Calculated properties

[r2SCAN+rVV10] otherwise H-terminated Si(001)-2×1, band of the wag of SiH2 bonded to C and Cl (one mode per cell) at the reacting site after the step SiH2Cl2(g) → SiH2Cl* + Cl* (at the two atoms of one dimer (bare Si and bare C)), 2.4 nm² cell (remark: not checked against measurements; this method's intensities are noisy on Si and Ge, and weak ones by twofold or more; the product may have lower forms): infrared intensity (per cell, field normal to the surface) = 78 km/mol
[PBEsol] β-Si3N4(0001) with 6.0 NH2/nm² and 6.0 NH/nm², band of the scissor of NH2 bonded to Si (5 modes per cell) at the reacting site before the step N-H* + Hf(NMe2)4 → N-Hf(NMe2)3* + HNMe2, 1.5 nm² cell (remark: not checked against measurements; rough, from few k-points): infrared intensity (per cell, summed over both in-plane directions) = 49 km/mol
[rev-vdW-DF2] α-cristobalite SiO2(101) with 4.9 single silanols per nm², band of the Si-O stretch of OH bonded to Si (mixed with the motion of the slab's own bonds; one mode per cell) at the reacting site after the step O-HfCl3* + H2S → O-HfCl2(SH)* + HCl (earlier: HfCl4 binds at O-H and loses Cl as HCl), 1.6 nm² cell (remark: not checked against measurements; the product may have lower forms): infrared intensity (per cell, field normal to the surface) = 45 km/mol
[PBEsol] hydroxylated α-Al2O3(0001), with 15.3 bridging OH per nm², band of the antisymmetric deformation of CH3 bonded to Si (6 modes per cell) at the reacting site after the step O-H* + SiMe3Cl → O-SiMe3* + HCl, 1.4 nm² cell (remark: not checked against measurements; the product may have lower forms): infrared intensity (per cell, field normal to the surface) = 11 km/mol